compound  symmetry  theory  DOS at the Fermi level [per eV per atom]
FeRh2Al8  Immm  r2SCAN  0.17